hexagonal V2AlC (vanadium aluminum carbide) [P63/mmc], Cl at a vacancy trap on the V sublattice
functional: r2SCAN meta-GGA
remark: not checked against measurements
log10 of the vacancies per host atom needed to trap half of the Cl (100 °C): -49.2
log10 of the vacancies per host atom needed to trap half of the Cl (400 °C): -27.8
log10 of the vacancies per host atom needed to trap half of the Cl (800 °C): -17.9